r²SCAN predicts that Al_Ga-F complex near the a-Al2O3/a-InGaZnO4 interface (0.4 Å into the amorphous InGaZnO4 from interface 1) (remark: one site in one model; includes a wider rearrangement of the stack; not checked against measurements) has a ΔE of the passivation reaction with F2 molecules as reference, E_F = midgap of a-InGaZnO4 (ΔE < 0 exothermic) of -2.00 eV and an E_reaction (passivation by HF, −1/2 H2) at E_F = E_midgap of a-InGaZnO4, negative for exothermic of 0.82 eV. HISS gives a Si dangling bond (backed by three Si, a model of the Pb1 centre) with added F near the interface of SiO2 on Si(001) (0.7 Å into the Si from interface 2) (remark: one site in one model; the site was built around H, so may be tight; a lower structure may be missing; not checked against measurements) a passivation energy E_pass vs. molecular F2 (E_F = E_v + E_g/2 of Si, exothermic if negative) of -5.09 eV and a ΔE_rxn for passivation (HF in, 1/2 H2 out, E_F at Si midgap, neg. = exothermic) of -2.05 eV. HISS gives O vacancy decorated with 2 F atoms near the amorphous Al2O3/amorphous In3GaZn2O8 interface (0.6 Å into the amorphous In3GaZn2O8 from interface 2) (remark: one site in one model; a lower structure may be missing; not checked against measurements) a ΔE of the passivation reaction with F2 molecules as reference, E_F = midgap of a-In3GaZn2O8 (ΔE < 0 exothermic) of -6.11 eV and a reaction energy of defect + 2 HF → passivated defect + H2 (negative if exothermic), Fermi level at mid-gap of amorphous In3GaZn2O8 of -0.03 eV. r²SCAN predicts that V_O–F complex near the a-SiO2/a-InGaZnO4 interface, model 2 (1.2 Å into the amorphous InGaZnO4 from interface 1) (remark: one site in one model; the defect moves or rebonds away from this site; a nearby site is lower; a lower structure may be missing; not checked against measurements) has a ΔE of the passivation reaction with F2 molecules as reference, E_F = midgap of a-InGaZnO4 (ΔE < 0 exothermic) of -4.20 eV and an E_reaction (passivation by HF, −1/2 H2) at E_F = E_midgap of a-InGaZnO4, negative for exothermic of -1.39 eV.